Simulation summary

r2SCAN gives P at the Σ11 (113)[1$\bar{1}$0] STGB in bcc Mo (one solute per 0.99 nm² of GB, occupying the Mo site that is most compressed) (remark: this method missed its lab check) a segregation energy relative to a substitutional site in bulk Mo (negative = favorable segregation) of -2.22 eV.